{"compound": "LaCuO3", "space_group": "No. 62", "method": "r2SCAN+U", "formation energy from the elements [eV atom⁻¹]": -2.27}
{"compound": "Zn3In2Te6", "space_group": "C2", "method": "r2SCAN+rVV10", "calculated band gap [eV]": 1.23}
{"compound": "Fe3Ni4Al (001) surface", "space_group": "No. 139", "method": "r²SCAN", "surface formation energy [J/m2]": 2.40}
{"compound": "CaSc2Te4", "space_group": "No. 166", "method": "r²SCAN", "calculated band gap [eV]": 1.20}
{"compound": "SiO2", "space_group": "Ibam", "system": "Al on Si's site", "method": "r2SCAN, against HSE06's band edges", "acceptor energy level EA measured from the top of the valence band [eV]": 2.50, "ionization energy of the deepest defect level, measured from the nearer band edge [eV]": 2.50, "defect luminescence band maximum [eV]": 3.71, "classical energy barrier to non-radiative capture at the defect [eV]": 2.45}
{"compound": "Fe64InSi63", "space_group": "No. 221", "method": "r²SCAN", "mean atomic volume [Å3/atom]": 10.2}
{"compound": "HfZr5N5 (101) surface", "space_group": "No. 12", "method": "r²SCAN", "work function Φ [eV]": 2.53}
{"compound": "TlZn3GaO6", "space_group": "No. 160", "method": "r²SCAN", "G-modulus [GPa]": 46, "Young modulus [GPa]": 127}
{"compound": "YGG (Y3Ga5O12)", "system": "hydrogen interstitial defect (H_i)", "method": "derived from HSE06, and from the study of a defect (r2SCAN, against HSE06's band edges)", "ΔEf(H⁺) for EF at the donor level of hydrogen [eV]": 2.31}
{"compound": "GeSi7O16", "space_group": "No. 152", "system": "fluorine interstitial defect (F_i)", "method": "the study of a defect (r2SCAN, against HSE06's band edges)", "defect formation enthalpy at mid-gap EF under the growth conditions most favourable to the defect [eV]": 1.44, "ΔEf of the interstitial (EF at mid-gap, μ of the pure element) [eV]": -1.11}
{"compound": "Hg3BeS4", "space_group": "No. 121", "method": "derived from HSE06, and from the study of doping limits (r2SCAN, against HSE06's band edges)", "separation of the n-type and p-type Fermi-level pinning energies [eV]": 1.51}
{"compound": "KPrSe2", "space_group": "R-3m", "method": "HSE06", "remark": "4f levels left out", "calculated minimum direct energy gap [eV]": 3.25, "calculated band gap in the presence of spin-orbit coupling [eV]": 2.49}